Simulation summary

According to HSE06, gallium at the aluminum position adjacent to the nitrogen vacancy in AlN (aluminum nitride) (charge +2, spin 1/2, about Cs symmetry, nucleus: Al with 4 N at 1.88 to 1.89 Å, 3.13 Å from the atom with the most spin) (remark: the isotropic part lacks core polarization) has a principal ²⁷Al hyperfine value (smallest in size) of 10.4 MHz, a principal ²⁷Al hyperfine value (middle in size) of 10.4 MHz and a principal ²⁷Al hyperfine value (largest in size) of 11.6 MHz.